First-principles data

- amorphous InGaZnO$_{4}$, O atom (neighbours Ga at 1.87 Å (which has 4 O), Ga at 1.92 Å (5 O), In at 2.09 Å (5 O); 2.91 Å from the defect) at an O vacancy (charge 0; the missing O was bonded to 2 In and 1 Ga; nearest metals In at 1.4 Å, Ga at 1.7 Å, In at 2.2 Å, Ga at 3.7 Å and Ga at 3.7 Å), spectrum broadened by 1 eV, photon energies calibrated using the experimental ZnO peak: LAK with a full core hole on r2SCAN geometries (remark: not checked against measurements; a learned potential made the glass) peak cross-section of the O K-edge absorption (1st of 2 peaks) 1.19 Mb, peak cross-section of the O K-edge absorption (2nd of 2 peaks) 0.54 Mb